## Rh2(difluoroterephthalate)(fumarate)(dabco) at −1% strain
PBE-D3 results
binding of CF4: 20.8 kJ/mol
density: 1.11 g/cm³
largest sphere that fits: 7.13 Å
largest sphere that passes: 5.5 Å

## Mg2(acetylenedicarboxylate)(acetylenedicarboxylate)(dabco)
r2SCAN-D4 results
binding of CF4: 21.3 kJ/mol
binding of NF3: 20.1 kJ/mol
largest sphere that fits: 6.83 Å
largest sphere that passes: 5.8 Å

## Cu2(acetylenedicarboxylate)(acetylenedicarboxylate)(difluoropyrazine)
PBE-D4 results
binding of CF4: 19.9 kJ/mol
binding of NF3: 16.4 kJ/mol
largest sphere that fits: 6.48 Å
largest sphere that passes: 5.9 Å